First-principles data

Task: estimate the rev-vdW-DF2 result for an atomically thin sheet of ZrSnSSe3 (space group Pmn2_1, No. 31) (1L nanosheet).
Answer: formation energy from the elements -0.79 eV/atom

Task: estimate the PBEsol result for Ca2Pd3Sb (space group P63/mmc).
Answer: formation energy from the elements -0.80 eV/atom

Task: estimate the r2SCAN+rVV10 result for IrRhCoAl3 (space group P4mm, No. 99).
Answer: formation energy from the elements -0.91 eV/atom

Task: estimate the r²SCAN result for CsRbLiCdF6 (space group F-43m).
Answer: formation energy from the elements -2.57 eV/atom

Task: estimate the SOGGA result for an atomically thin sheet of HfSnPtSe6 (space group R3, No. 146) (1L nanosheet) (remark: doubtful: it includes the strain energy of another functional's geometry).
Answer: formation energy from the elements -0.59 eV/atom

Q: What does PET-OMAD-S (machine-learned potential) give for Y6C2NTe3 (space group C2/m, No. 12)?
A: The formation energy from the elements is -1.15 eV/atom.

Q: What does LDA give for YHfSb (space group P4/nmm, No. 129)?
A: The formation energy from the elements is -0.81 eV/atom.

Q: What does PBEsol give for GaAl4P2Sb3 (space group Cm)?
A: The formation energy from the elements is -0.26 eV/atom.

Task: estimate the PBEsol result for BaMgPF (space group P4/nmm, No. 129).
Answer: formation energy from the elements -2.09 eV/atom

Task: estimate the r²SCAN result for HfTa2Mn3 (space group P4/mmm, No. 123).
Answer: formation energy from the elements -0.09 eV/atom

Task: estimate the r2SCAN+D3(BJ) result for Sn2ZrTiS4Se4 (space group P-1, No. 2).
Answer: formation energy from the elements -0.96 eV/atom

Q: What does LDA give for Ag3Hg2In3Te8 (space group P-4, No. 81) (remark: doubtful: it includes the strain energy of another functional's geometry)?
A: The formation energy from the elements is -0.17 eV/atom.